First-principles data

| crystal | system | theory | remark | result |
|---|---|---|---|---|
| substrate-free ZrO<sub>2</sub> film 3 cation layers thick, cut parallel to the (111) plane of the cubic Fm-3m crystal | no adsorbates, symmetry imposed | r²SCAN+rVV10 | not checked against measurements; keeps its phase only while its symmetry is held | mean bond length in cation layer 1 (counted from the surface, mean of both faces) 2.200 Å; mean bond length in cation layer 2 (counted from the surface, mean of both faces) 2.192 Å |
| Pca2_1 HfO<sub>2</sub> (100) slab in vacuum (6 cation layers) | polar c axis, 1 × (3 O → 2 N) per 25 Å² cell on each surface | r²SCAN+rVV10 | not checked against measurements | mean bond length in cation layer 1 (counted from the surface, mean of both faces) 2.055 Å; mean bond length in cation layer 2 (counted from the surface, mean of both faces) 2.115 Å; mean bond length in cation layer 3 (counted from the surface, mean of both faces) 2.131 Å |